First-principles data

We ran HSE06 on an O vacancy–H complex near the amorphous Al2O3/bixbyite In2O3(001) interface (at a depth of 7.3 Å from interface 1 in bixbyite In2O3) (remark: one site in one model; the passivant doesn't stay bonded at the defect; this method missed its lab check) and found that its Fermi contact coupling of 115In at the atom carrying the most spin, charge state +2 is 2802.7 MHz. We ran HSE06 on an O vacancy near the interface of Al2O3 on cation-terminated In0.5Ga0.5As(001) (0.8 Å into the amorphous Al2O3 from interface 2, the lower cation-terminated (001) face of In0.5Ga0.5As against Al2O3, at a site bonded to 1 Al + 1 Ga + 1 In) (remark: one site in one model; this method missed its lab check) and found that its Fermi contact coupling of 115In at the atom carrying the most spin, charge state +1 is 2478.4 MHz. We ran HSE06 on vacant O site near the boundary between non-crystalline Al2O3 and non-crystalline InGaZn4O7 (3.8 Å from interface 2 in a-InGaZn4O7, coordinated by 1 Ga, 1 In and 1 Zn) (remark: one site in one model; this method missed its lab check) and found that its Fermi contact coupling of 115In at the atom carrying the most spin, charge state +1 is 6247.5 MHz.